Calculated properties

crystal & symmetry & system & theory & remark & result \\
\hline
PdAuSn8 & C222 & +1.5% biaxial strain in the (001) plane, other dimensions held & PBE & - & mean distance to the nearest neighbour 2.856 Å; shortest distance from Au to its first shell of neighbours 2.927 Å; longest distance from Au to its first shell of neighbours 2.959 Å \\
Ba2NdSbO6 & R-3, No. 148 & -3.6% uniaxial strain along [0001], other dimensions held & PBEsol & doubtful: the cells may be in different spin or electronic states, so their differences needn't come from the stated change & mean distance to the nearest neighbour 2.189 Å; shortest distance from Ba to its first shell of neighbours 2.763 Å; longest distance from Ba to its first shell of neighbours 3.296 Å \\
FeNiO4 & - & sheet & PBEsol & - & mean distance to the nearest neighbour 1.855 Å; height between the outermost atoms 1.894 Å; lattice constant a 2.778 Å; lattice constant b 4.846 Å; mean distance from the Fe site to its 6 nearest neighbours 1.860 Å \\
Na3In3P2 & Pmmm, No. 47 & on the lattice of Na3Li3P2 & PBEsol & - & mean distance to the nearest neighbour 2.637 Å; mean distance from the In site to its first shell of neighbours 2.742 Å \\
PdNi6 & R-3, No. 148 & +0.75% shear strain between [1-100] and [0001] & PBE & - & mean distance to the nearest neighbour 2.484 Å; shortest distance from Pd to its first shell of neighbours 2.558 Å; longest distance from Pd to its first shell of neighbours 2.576 Å \\
CrNi4 & I4/m, No. 87 & on the lattice of NbNi4 & PBEsol & - & mean distance to the nearest neighbour 2.511 Å; mean distance from the Cr site to its 12 nearest neighbours 2.533 Å \\
Zr2GaBi & Amm2, No. 38 & +1.5% shear strain between [001] and [010] & PBEsol & - & mean distance to the nearest neighbour 2.748 Å; shortest distance from Ga to its first shell of neighbours 2.639 Å; longest distance from Ga to its first shell of neighbours 2.860 Å \\
TiZrSe2Te2 & - & two-dimensional (2D) nanosheet & PBE & - & mean distance to the nearest neighbour 2.681 Å; height between the outermost atoms 3.755 Å; lattice constant a 3.713 Å; lattice constant b 6.533 Å; mean distance from the Ti site to its 6 nearest neighbours 2.666 Å \\
NiBr2 & - & sheet, +2% uniaxial strain in its plane, at right angles to a shortest lattice vector & PBEsol & - & mean distance to the nearest neighbour 2.497 Å; height between the outermost atoms 2.743 Å; shortest distance from Ni to its first shell of neighbours 2.497 Å; longest distance from Ni to its first shell of neighbours 2.522 Å; transverse strain in the plane -0.523 % \\
Ta2O5 & Cmmm, No. 65 & +1.6% uniaxial strain along [100], other dimensions held & r2SCAN & - & mean distance to the nearest neighbour 1.948 Å; shortest distance from O to its first shell of neighbours 1.912 Å; longest distance from O to its first shell of neighbours 2.207 Å \\
TaW2MoN4 & P-3m1, No. 164 & -2.4% biaxial strain in the (0001) plane, other dimensions held & r2SCAN & - & mean distance to the nearest neighbour 2.160 Å; shortest distance from N to its first shell of neighbours 2.148 Å; longest distance from N to its first shell of neighbours 2.185 Å \\
GePN3 & Amm2, No. 38 & on the lattice of SnPN3 & PBE & - & mean distance to the nearest neighbour 1.768 Å; mean distance from the Ge site to its 5 nearest neighbours 2.038 Å \\
crednerite CuMnO2 & - & +3.6% shear strain between [001] and [010] & PBEsol & not the ground state & mean distance to the nearest neighbour 1.848 Å; shortest distance from O to its first shell of neighbours 1.823 Å; longest distance from O to its first shell of neighbours 1.937 Å \\
FeIn2 & Fmmm, No. 69 & on the lattice of FeSn2 & PBE & - & mean distance to the nearest neighbour 2.730 Å; mean distance from the In site to its 15 nearest neighbours 3.207 Å \\
Zn5S3Se2 & R3m, No. 160 & +3% shear strain between [11-20] and [1-100] & PBEsol & - & mean distance to the nearest neighbour 2.349 Å; shortest distance from S to its first shell of neighbours 2.315 Å; longest distance from S to its first shell of neighbours 2.358 Å \\
Mn3FeSi4 & R3, No. 146 & +3% shear strain between [0001] and [11-20] & LDA & - & mean distance to the nearest neighbour 2.244 Å; shortest distance from Mn to its first shell of neighbours 2.238 Å; longest distance from Mn to its first shell of neighbours 2.762 Å \\
Ba2ZrSnO6 & P4/mmm, No. 123 & +3.6% biaxial strain in the (110) plane, other dimensions held & PBEsol & - & mean distance to the nearest neighbour 2.284 Å; shortest distance from Ba to its first shell of neighbours 2.982 Å; longest distance from Ba to its first shell of neighbours 3.045 Å \\
HfZrTi2O8 & I-4m2, No. 119 & on the lattice of HfZrSi2O8 & PBE & - & mean distance to the nearest neighbour 1.801 Å; mean distance from the Ti site to its 4 nearest neighbours 1.751 Å \\
YNi4Al & P-6m2, No. 187 & +2% biaxial strain in the (10-10) plane, other dimensions held & PBE & - & mean distance to the nearest neighbour 2.529 Å; shortest distance from Al to its first shell of neighbours 2.460 Å; longest distance from Al to its first shell of neighbours 2.483 Å \\
Cd3S2Se & P2/m, No. 10 & -2.4% biaxial strain in the (001) plane, other dimensions held & PBEsol & - & mean distance to the nearest neighbour 2.677 Å; shortest distance from Cd to its first shell of neighbours 2.646 Å; longest distance from Cd to its first shell of neighbours 2.745 Å \\
WMoP2As2 & Cm, No. 8 & +2% biaxial strain in the (100) plane, other dimensions held & r2SCAN & - & mean distance to the nearest neighbour 2.380 Å; shortest distance from As to its first shell of neighbours 2.308 Å; longest distance from As to its first shell of neighbours 2.653 Å \\
VOCl & Pmmn & -2.4% biaxial strain in the (001) plane, other dimensions held & r²SCAN+D3(BJ) & - & mean distance to the nearest neighbour 2.073 Å; shortest distance from Cl to its first shell of neighbours 2.349 Å; longest distance from Cl to its first shell of neighbours 2.349 Å \\
CaIn2C2 & P2/m, No. 10 & on the lattice of CaGa2C2 & r2SCAN & - & mean distance to the nearest neighbour 2.116 Å; mean distance from the In site to its 3 nearest neighbours 2.054 Å \\
Nb2WMoS8 & P3m1, No. 156 & +3% biaxial strain in the (0001) plane, other dimensions held & r²SCAN+D3(BJ) & - & mean distance to the nearest neighbour 2.461 Å; shortest distance from Mo to its first shell of neighbours 2.446 Å; longest distance from Mo to its first shell of neighbours 2.448 Å \\
K2Na3Br5 & I4/mmm, No. 139 & on the lattice of K2Na3Cl5 & PBEsol & - & mean distance to the nearest neighbour 2.830 Å; mean distance from the Br site to its 6 nearest neighbours 2.954 Å \\
BaSrScNbO6 & P4/nmm, No. 129 & -3.6% uniaxial strain along [110], other dimensions held & PBE & - & mean distance to the nearest neighbour 2.137 Å; shortest distance from Ba to its first shell of neighbours 2.784 Å; longest distance from Ba to its first shell of neighbours 3.008 Å \\
TiC & P6_3mc, No. 186 & on the lattice of SnC & PBEsol & - & mean distance to the nearest neighbour 2.153 Å; mean distance from the Ti site to its 4 nearest neighbours 2.179 Å \\
BaCaMgTeO6 & F-43m, No. 216 & on the lattice of BaSrMgTeO6 & PBEsol & - & mean distance to the nearest neighbour 2.128 Å; mean distance from the Ca site to its 12 nearest neighbours 2.835 Å \\
Sb2Te3 & - & sheet, +1.5% biaxial strain in its plane & PBEsol & - & mean distance to the nearest neighbour 3.027 Å; height between the outermost atoms 7.234 Å; shortest distance from Sb to its first shell of neighbours 2.996 Å; longest distance from Sb to its first shell of neighbours 3.150 Å \\
HfGeSi2O8 & I-4m2, No. 119 & +1.6% biaxial strain in the (001) plane, other dimensions held & PBE & - & mean distance to the nearest neighbour 1.725 Å; shortest distance from O to its first shell of neighbours 1.641 Å; longest distance from O to its first shell of neighbours 1.661 Å \\
Li3SbNi2O6 & C2/c, No. 15 & +1.5% biaxial strain in the (100) plane, other dimensions held & PBE & - & mean distance to the nearest neighbour 2.020 Å; shortest distance from Li to its first shell of neighbours 1.993 Å; longest distance from Li to its first shell of neighbours 2.300 Å \\
Hf2NbTiO8 & P-42m, No. 111 & +1.6% uniaxial strain along [001], other dimensions held & PBE & - & mean distance to the nearest neighbour 1.983 Å; shortest distance from Nb to its first shell of neighbours 2.028 Å; longest distance from Nb to its first shell of neighbours 2.028 Å \\